VZn<sub>3</sub> on an AlGaSb<sub>2</sub>(001) substrate by DFT-r2SCAN => interfacial energy γ 0.84 J/m2
ZrGe<sub>2</sub>(010) grown on TiAl<sub>3</sub>(001) by r²SCAN+rVV10 => work of interfacial separation 4.19 J/m2, shortest nearest-neighbour distance across the interface 2.75 Å, work function difference (ZrGe<sub>2</sub> minus TiAl<sub>3</sub>) 0.94 eV
TaB<sub>2</sub>(10-11)/CuGaTe<sub>2</sub>(110) by r²SCAN+rVV10 with HSE06 band edges (remark: this method failed a lab check: a barrier's change between two metals on one substrate) => n-type SBH 0.65 eV, p-type SBH 0.55 eV
Ca(001)–TiSi<sub>2</sub>(010) (C49 structure) interface by r²SCAN+rVV10 (remark: this method failed its lab check) => work of separation (WoS) 1.85 J/m2, adhesion work (no more than twice the surface energy of the metal) 1.10 J/m2, contact angle (CA) 0 °
NiSi(001)/YN(100) by r²SCAN+rVV10 with HSE06 band edges (remark: this method failed a lab check: a barrier's change between two metals on one substrate) => n-type SBH -0.38 eV, p-type SBH 1.44 eV
Mo<sub>2</sub>N(001) grown on Ge<sub>2</sub>As<sub>2</sub>Te<sub>5</sub>(0001) by r²SCAN+rVV10 => shortest nearest-neighbour distance across the interface 2.68 Å, potential step due to the interface dipole -0.36 eV
FeNi<sub>3</sub>(110) grown on MnIr(110) by r²SCAN+rVV10 => work of interfacial separation 4.38 J/m2, shortest nearest-neighbour distance across the interface 2.23 Å, work function difference (FeNi<sub>3</sub> minus MnIr) -0.59 eV
MoNi<sub>4</sub> on a GaN(10-10) substrate by r²SCAN with HSE06 band edges (remark: this method failed its lab check) => n-type SBH 1.02 eV, p-type SBH 2.13 eV
Rh<sub>2</sub>P on an AlGaSb<sub>2</sub>(001) substrate by r²SCAN with HSE06 band edges (remark: this method failed its lab check) => n-type SBH 0.63 eV, p-type SBH 0.22 eV
film of PbSe(100) on BaMg<sub>2</sub>As<sub>2</sub>(10-11) by r²SCAN+rVV10 with HSE06 band edges => valence band step from BaMg<sub>2</sub>As<sub>2</sub> to PbSe 0.28 eV
hexagonal CuI(11-20) grown on LuN(100) by r²SCAN+rVV10 => work of interfacial separation 0.60 J/m2, shortest nearest-neighbour distance across the interface 1.90 Å, potential step due to the interface dipole 1.06 eV
film of crystalline WZrN<sub>2</sub> on HfSiO<sub>4</sub> by r²SCAN with HSE06 band edges (remark: a learned potential made the glass; doubtful) => p-type SBH 4.021 eV